Simulation summary

Task: estimate the r2SCAN+rVV10 result for SrTiO3 (perovskite, 4 f.u. cell, 1 Ba in place of Sr) ((110) film at 0% biaxial strain, space group Pm, pseudocubic axes a ≤ b) (remark: not checked against measurements; for one orientation of the dopants; the cell is polar, so this may be a frozen ferroelectric's response; omits the quantum motion that keeps real SrTiO3 non-polar; includes local shifts around the defects).
Answer: ionic polarization calculated from formal charges 14.4 μC/cm²